Calculated properties

tetragonal Mg1 O4 Te1 in I-4 | MACE-MPA-0+D3(BJ) (machine-learned potential) | shear modulus (Hill average) 5.92 GPa | Young's modulus (Hill average) 15.61 GPa | elastic constant C11 30.08 GPa | elastic constant C12 5.28 GPa | elastic constant C13 11.66 GPa | elastic constant C33 15.10 GPa
rhombohedral In1 Nb1 O3 in R3m | DFT-HSE06 | lowest optical phonon at the zone centre (negative if imaginary) 90.03 cm⁻¹
orthorhombic Br2 Ca1 O4 in Ccce | r2SCAN+D3(BJ) (remark: doubtful) | electron effective mass 0.75 electron masses
rhombohedral Al4 As3 P1 in R3m | DFT-r2SCAN | hole mass (harmonic mean over directions) 0.305 m_e
trigonal Cl6 Cs1 Mo1 Na1 in P312, biaxially strained by -1.2% in the (0001) plane | DFT-HSE06 | magnetic moment 0.22 μB per atom
Hf10PbSi in C2/m | HSE12s | volume 21.8 Å³ per atom
orthorhombic Pt2 Ta1 in Cmcm | r2SCAN+SOC | formation energy -0.79 eV per atom
NbZr2C in Cmcm, +3% biaxial strain in the (010) plane, other dimensions held | DFT (LDA) | density of states within about 0.2 eV of the Fermi level 0.981 states/eV per atom
AsCu3 in Pm-3m, at 3 GPa | DFT-r2SCAN (remark: without LO-TO splitting) | highest zone-center phonon 209 cm⁻¹
PtNi3Al4 in Cmmm | r2SCAN-L | density of states within about 0.2 eV of the Fermi level 0.384 states/eV per atom
orthorhombic Hf1 O1 Zr2 in Cmmm | DFT-HSE06 | computed band gap 0.00 eV
monoclinic C1 Ge3 Si6 in Cm | BLYP (remark: doubtful: it includes the strain energy of another functional's geometry) | formation energy 0.25 eV per atom
RbMg4P2As in P4/mmm | DFT-HSE06 | formation energy -0.74 eV per atom
monoclinic Pt5 Rh1 in C2/m | DFT (LDA) | density of states within about 0.2 eV of the Fermi level 1.866 states/eV per atom
tetragonal Ni1 Ru2 in I4/mmm | SOGGA | volume 12.4 Å³ per atom
Ca3CdO4 in Pmmm | r2SCAN+D3(BJ)-ATM | computed band gap 2.88 eV
rhombohedral Ca3 S4 Sr1 in R-3m | mTASK | electron effective mass 0.44 electron masses
orthorhombic Au3 W1 in Pmmm, using the WPt3 cell parameters | DFT-r2SCAN (remark: without LO-TO splitting) | highest zone-center phonon 202 cm⁻¹
cubic Mn4 Ru1 Ta1 in F-43m, biaxially strained by -1% in the (111) plane | rVV10 | density of states within about 0.2 eV of the Fermi level 1.038 states/eV per atom | energy relative to the unstrained cell 3.939 meV/atom | mean in-plane stress, positive in tension -4.935 GPa
In4NP3 in R3m, +2% biaxial strain in the (0001) plane | DFT-HSE06 | energy relative to the unstrained cell 8.372 meV/atom | mean in-plane stress, positive in tension 2.851 GPa
In5P3AsSb in Cm, +0.75% biaxial strain in the (001) plane | evGW@r2SCAN | computed band gap 0.65 eV
trigonal Al3 P1 Sb2 in P3m1 | DFT-r2SCAN | formation energy -0.35 eV per atom
NiInCu2 in I-4m2 | DFT-PBEsol | resistivity times mean free path, ρλ (mean over directions) 7.415 10⁻¹⁶ Ω m² | resistivity times mean free path, ρλ (in the basal plane) 7.713 10⁻¹⁶ Ω m² | resistivity times mean free path, ρλ (along c) 6.882 10⁻¹⁶ Ω m² | Poisson's ratio (Hill average) 0.373 | longitudinal speed of sound in a polycrystal 4.643 km/s | transverse speed of sound in a polycrystal 2.086 km/s
dreyerite (bismuth vanadate) | rSCAN | computed smallest direct gap 2.823 eV
tetragonal SrS2 (strontium disulfide) in I4/mcm, pressure: 4.5 GPa | HSE12 | computed smallest direct gap 3.194 eV
cristobalite-type boron arsenate in I-4, biaxially strained by -1.2% in the (110) plane | PET-MAD-S 1.6 (machine-learned potential) | energy relative to the unstrained cell 1.369 meV/atom | mean in-plane stress, positive in tension -1.627 GPa
monoclinic NiTa2O6 (nickel tantalate) in C2/m | DFT-PBEsol | elastic Debye temperature 352.1 K
monoclinic Ba1 Cd2 Sb4 Sr3 in Cm | SCAN (remark: doubtful: it includes the strain energy of another functional's geometry) | formation energy -0.95 eV per atom
WAs2 in C2/m, +3% uniaxial strain along [010], other dimensions held | PET-OMat-S (machine-learned potential) | energy relative to the unstrained cell 8.121 meV/atom | uniaxial stress, positive in tension 4.776 GPa
monoclinic Cl2 H2 K3 Na1 O2 in Pm | MACE-MPA-0 (machine-learned potential) | shear modulus (Hill average) 7.37 GPa | Young's modulus (Hill average) 19.45 GPa | highest zone-centre vibration of the computed cell 3655 cm⁻¹ | energy of mixing from K2HOCl and Na2HOCl in the P21/m structure 10.74 meV/atom | Poisson's ratio (Hill average) 0.320 | longitudinal speed of sound in a polycrystal 3.771 km/s
orthorhombic Si2 Te1 in Cmcm, pressure: 2 GPa | rVV10 | lowest optical phonon at the zone centre (negative if imaginary) 32.45 cm⁻¹
orthorhombic Ag1 Eu2 Mg1 in Amm2 | DFT-PBEsol (remark: doubtful) | lattice constant b 3.918 Å